Computed values

At the HISS level, InAg2Au3 [Pmmn] shows a theoretical VBM–CBM gap of 0.0 eV.